Simulation summary

With PET-MAD-S 1.6 (machine-learned potential), we obtain for Zr4Al2CN (space group P-3m1) an incompressibility of 124 GPa.
With PBE+rVV10L, we obtain for hcp Ag (space group P63/mmc) (at 4.5 GPa) a lowest optical-branch frequency at the BZ center (negative for an imaginary mode) of 71.43 cm^-1.